{"compound": "LiZrPtAl", "space_group": "F-43m", "method": "r2SCAN meta-GGA", "per-atom electron population of the occupied Zr(4d) states": 3.2, "occupied Zr 4d band center relative to the valence band maximum [eV]": -1.93, "per-atom electron population of the occupied Pt(5d) states": 8.8, "occupied Pt 5d band center relative to the valence band maximum [eV]": -3.71, "per-atom electron population of the occupied Al(3p) states": 2.7, "occupied Al 3p band center relative to the valence band maximum [eV]": -2.14}
{"compound": "rhombohedral PrNiO3", "method": "r²SCAN+U", "per-atom electron population of the occupied Pr(5d) states": 1.2, "barycentre of the filled part of the Pr 5d band referenced to the Fermi energy [eV]": -3.32, "per-atom electron population of the occupied Ni(3d) states": 8.0, "barycentre of the filled part of the Ni 3d band referenced to the Fermi energy [eV]": -3.84, "per-atom electron population of the occupied O(2p) states": 4.9, "barycentre of the filled part of the O 2p band referenced to the Fermi energy [eV]": -3.02}
{"compound": "Ba2EuSbO6", "space_group": "Fm-3m", "method": "r2SCAN meta-GGA", "per-atom electron population of the occupied Ba(5p) states": 5.9, "occupied Ba 5p band center relative to the valence band maximum [eV]": -11.43, "per-atom electron population of the occupied Eu(5d) states": 1.5, "occupied Eu 5d band center relative to the valence band maximum [eV]": -3.09, "per-atom electron population of the occupied Eu(4f) states": 6.2, "occupied Eu 4f band center relative to the valence band maximum [eV]": -0.96}
{"compound": "Rb3AcU2Te6", "space_group": "C2/m", "method": "r²SCAN+rVV10", "per-atom electron population of the occupied U(5f) states": 3.2, "occupied U 5f band center relative to the valence band maximum [eV]": -0.18, "per-atom electron population of the occupied Te(5s) states": 1.7, "occupied Te 5s band center relative to the valence band maximum [eV]": -10.99, "per-atom electron population of the occupied Te(5p) states": 4.7, "occupied Te 5p band center relative to the valence band maximum [eV]": -2.64}
{"compound": "PdPtAuTe4", "space_group": "Imma", "method": "r²SCAN+rVV10", "per-atom electron population of the occupied Te(5s) states": 1.9, "barycentre of the filled part of the Te 5s band referenced to the Fermi energy [eV]": -12.00, "per-atom electron population of the occupied Te(5p) states": 4.2, "barycentre of the filled part of the Te 5p band referenced to the Fermi energy [eV]": -3.77}
{"compound": "BaAl2Ge2O8", "space_group": "C2/c", "method": "r2SCAN meta-GGA", "per-atom electron population of the occupied Ba(5p) states": 5.9, "occupied Ba 5p band center relative to the valence band maximum [eV]": -9.94, "per-atom electron population of the occupied Al(3p) states": 0.7, "occupied Al 3p band center relative to the valence band maximum [eV]": -2.76, "per-atom electron population of the occupied Ge(4s) states": 0.5, "occupied Ge 4s band center relative to the valence band maximum [eV]": -6.78}
{"compound": "Tl4SIF", "space_group": "P2_1/m", "method": "r²SCAN+rVV10", "per-atom electron population of the occupied Tl(6s) states": 1.8, "occupied Tl 6s band center relative to the valence band maximum [eV]": -4.56, "per-atom electron population of the occupied Tl(6p) states": 0.8, "occupied Tl 6p band center relative to the valence band maximum [eV]": -3.27, "per-atom electron population of the occupied S(3p) states": 4.6, "occupied S 3p band center relative to the valence band maximum [eV]": -1.74}
{"compound": "LaNi4P3", "space_group": "P4/mmm", "method": "r2SCAN meta-GGA", "per-atom electron population of the occupied P(3p) states": 3.8, "barycentre of the filled part of the P 3p band referenced to the Fermi energy [eV]": -4.66}
{"compound": "La8Zn2Sn", "space_group": "C2/m", "method": "r2SCAN meta-GGA", "per-atom electron population of the occupied La(5d) states": 2.4, "barycentre of the filled part of the La 5d band referenced to the Fermi energy [eV]": -1.15, "per-atom electron population of the occupied La(4f) states": 0.1, "barycentre of the filled part of the La 4f band referenced to the Fermi energy [eV]": -0.79, "per-atom electron population of the occupied Zn(3d) states": 9.9, "barycentre of the filled part of the Zn 3d band referenced to the Fermi energy [eV]": -7.18}
{"compound": "Sr2SiS4", "space_group": "P2_1/m", "method": "r2SCAN meta-GGA", "per-atom electron population of the occupied Si(3p) states": 2.3, "per-atom electron population of the occupied S(3p) states": 5.1, "occupied S 3p band center relative to the valence band maximum [eV]": -1.85}
{"compound": "LaCuTeSe", "space_group": "P21/c", "method": "r²SCAN+rVV10", "per-atom electron population of the occupied La(5d) states": 1.9, "per-atom electron population of the occupied La(4f) states": 0.2, "occupied La 4f band center relative to the valence band maximum [eV]": -1.96, "per-atom electron population of the occupied Cu(3d) states": 9.8, "occupied Cu 3d band center relative to the valence band maximum [eV]": -2.47, "per-atom electron population of the occupied Te(5s) states": 1.7}
{"compound": "YSc3", "space_group": "Cmcm", "method": "r2SCAN meta-GGA", "per-atom electron population of the occupied Y(4d) states": 2.3, "barycentre of the filled part of the Y 4d band referenced to the Fermi energy [eV]": -1.11, "per-atom electron population of the occupied Sc(3d) states": 1.8, "barycentre of the filled part of the Sc 3d band referenced to the Fermi energy [eV]": -0.92}
{"compound": "LaIrIn", "space_group": "C2/m", "method": "r2SCAN meta-GGA", "per-atom electron population of the occupied La(5d) states": 2.1, "barycentre of the filled part of the La 5d band referenced to the Fermi energy [eV]": -2.62, "per-atom electron population of the occupied La(4f) states": 0.2, "barycentre of the filled part of the La 4f band referenced to the Fermi energy [eV]": -1.80, "per-atom electron population of the occupied Ir(5d) states": 8.0, "barycentre of the filled part of the Ir 5d band referenced to the Fermi energy [eV]": -2.53}
{"compound": "V2O3F3", "space_group": "P1", "method": "r²SCAN+U", "per-atom electron population of the occupied V(3d) states": 2.8, "occupied V 3d band center relative to the valence band maximum [eV]": -4.06, "per-atom electron population of the occupied O(2p) states": 4.6, "occupied O 2p band center relative to the valence band maximum [eV]": -3.44, "per-atom electron population of the occupied F(2p) states": 5.6, "occupied F 2p band center relative to the valence band maximum [eV]": -4.58}
{"compound": "TiPd14Sn", "space_group": "P4/mmm", "method": "r2SCAN meta-GGA", "per-atom electron population of the occupied Sn(5p) states": 2.5, "barycentre of the filled part of the Sn 5p band referenced to the Fermi energy [eV]": -4.36}
{"compound": "HfAgAuIn", "space_group": "F-43m", "method": "r2SCAN meta-GGA", "per-atom electron population of the occupied Hf(5d) states": 3.2, "barycentre of the filled part of the Hf 5d band referenced to the Fermi energy [eV]": -3.08, "per-atom electron population of the occupied Ag(4d) states": 9.7, "barycentre of the filled part of the Ag 4d band referenced to the Fermi energy [eV]": -6.02, "per-atom electron population of the occupied Au(5d) states": 9.5, "barycentre of the filled part of the Au 5d band referenced to the Fermi energy [eV]": -5.81}